{"compound": "Y6PdTe2", "space_group": "Pnma, No. 62", "method": "r2SCAN+rVV10", "total spin magnetization with SOC [μB per formula unit]": 0.26}
{"compound": "Fe2Te", "space_group": "P-3m1", "method": "r2SCAN+rVV10", "total spin magnetization with SOC [μB per formula unit]": 5.71}
{"compound": "W17O47", "space_group": "P2/m, No. 10", "method": "r2SCAN+U", "total spin magnetization with SOC [μB per formula unit]": 1.44}
{"compound": "Ba5Au2In", "space_group": "I4/mcm, No. 140", "method": "DFT-r2SCAN", "total spin magnetization with SOC [μB per formula unit]": 0.42}